DFT-HSE06 predicts that a fluorine-for-oxygen substitution (F_O) in sapphire (Al₂O₃) (q = -1, F displaced from the lattice site on relaxation, similar to a vacancy–interstitial complex) has a d(F–Al) for the 4th closest Al atom among the neighbours of F and of its initial site of 2.89 angstrom and a radial force constant for the 4th shortest F–Al contact (counting Al atoms neighbouring F or its unrelaxed site) of 0.7 eV/Å².
DFT-r2SCAN gives a fluorine-for-arsenic substitution (F_As) in zinc-blende AlAs (F4̄3m) (charge state 0, optimized geometry with off-center F, similar to an interstitial-vacancy complex) a distance r(F–Al) to the 2 nearest Al atoms adjacent to F or to its site before relaxation of 1.87 angstrom, a k_stretch(F–Al) for the 2 nearest Al neighbouring F or its starting site of 4.0 eV/Å², a distance r(F–Al) to the 3rd–4th nearest Al (counting atoms neighbouring F or its initial position) of 3.20 angstrom and a radial force constant for the 3rd to 4th shortest F–Al contacts (counting Al atoms neighbouring F or its unrelaxed site) of 0.2 eV/Å².